First-principles data

Crystal, Space group, System, Method, Remark, Calculated VBM–CBM gap [eV], measured
Cu4TiTe4, "I-42m, #121", -, HISS, -, 1.74, -
HfZr2S2Se2Te2, "Cm, #8", -1.2% biaxial strain in the (001) plane, HISS, -, 0.00, -
Mg2HfO4, C2/m, -, DD-RSH-CAM, -, 7.47, -
Y4Ge2Br3Cl, Cm, -, r2SCAN0, -, 1.23, -
Fr2AsOCl5, I4mm, -, DFT-HSE06, -, 2.36, -
AgTeF6, "Fm-3m, #225", +2.4% biaxial strain in the (111) plane, HISS, -, 0.00, -
Mn2Co3Tl, "Cmmm, #65", -, HISS, doubtful: it relaxed to a cell whose proportions differ from the given one's by over 8%, 0.00, -
Y2Pt3PdZn2, "P3m1, #156", -, WC, -, 0.00, -
SrCr2C2, "I4/mmm, #139", -, r2SCAN+rVV10, -, 0.00, -
W4Nb7Mo, "I4/mmm, #139", -, BEEF-vdW, -, 0.00, -
ScIn3O6, "R3, #146", -, DFT-HSE06, -, 3.71, -
body-centered cubic potassium metal, -, +2% biaxial strain in the (001) plane, DFT-HSE06, -, 0.00, "unstrained K (bcc, Im-3m): band gap 0 eV (a metal, no gap)"
D022 tantalum trialuminide, -, +1% biaxial strain in the (001) plane, HISS+SOC, -, 0.00, "unstrained TaAl3 (I4/mmm): band gap 0 eV (metallic, no gap)"
ScNi2In, "Immm, #71", -, TM, -, 0.00, -
Cs3K2LiSb2, "R-3m, #166", -, PBE0, -, 2.19, -
dizirconium carbide, "C2/m, #12", -, r2SCAN+rVV10, -, 0.00, -